DFT results

formula	space group	system	functional	mean electron mass [electron masses]
H2TeO4	P212121	-1.5% biaxial strain in the (001) plane	rev-vdW-DF2	0.57